DFT results

r²SCAN run on V2Ga5 (space group P4/mbm) finished: shear modulus = 84 GPa, Young's modulus = 201 GPa
r²SCAN+rVV10 run on Ge2Te3 (space group R-3, rhombohedral) finished: shear modulus = 11 GPa, Young's modulus = 27 GPa
r²SCAN run on RbRu2O6 (space group Fd-3m, cubic) finished: shear modulus = 83 GPa, Young's modulus = 203 GPa
r²SCAN+rVV10 run on Pb4MgSeS4 (space group P3m1, trigonal) finished: shear modulus = 21 GPa, Young's modulus = 55 GPa
r²SCAN+rVV10 run on InGeTe2 (space group R-3m, rhombohedral) finished: shear modulus = 23 GPa, Young's modulus = 60 GPa
r²SCAN+U run on Na4Cu6O5 (space group P31c, trigonal) finished: shear modulus = 16 GPa, Young's modulus = 42 GPa
r²SCAN run on LiMn3Te4 (space group P-43m, cubic) finished: shear modulus = 6 GPa, Young's modulus = 18 GPa
r²SCAN run on Cu4Hg2Zn (space group R-3) finished: shear modulus = 27 GPa, Young's modulus = 75 GPa
r²SCAN+rVV10 run on KInP (space group C2/m, monoclinic) finished: shear modulus = 11 GPa, Young's modulus = 29 GPa
r²SCAN run on titanium(IV) oxide (space group Pbcn, orthorhombic) finished: shear modulus = 108 GPa, Young's modulus = 279 GPa [expt.: TiO2 (rutile, P42/mnm): shear modulus 112.4 GPa (ultrasonic); TiO2 (tetragonal): Young's modulus 283 GPa]
r²SCAN+rVV10 run on MoSiP2S (space group P3m1, trigonal) finished: shear modulus = 37 GPa, Young's modulus = 92 GPa
GGA-PBEsol run on Sc2PbC (space group R-3m, rhombohedral) finished: shear modulus = 59 GPa, Young's modulus = 146 GPa
r²SCAN run on Zn2ZrMo4N8 (space group P2/c, monoclinic) finished: shear modulus = 128 GPa, Young's modulus = 331 GPa
r²SCAN run on Y5C3 (space group R-3m) finished: shear modulus = 36 GPa, Young's modulus = 91 GPa
r²SCAN+U run on VBO4 (space group P3121, trigonal) finished: shear modulus = 40 GPa, Young's modulus = 87 GPa
r²SCAN run on DyGa2 (space group P6/mmm, hexagonal) finished: shear modulus = 64 GPa, Young's modulus = 153 GPa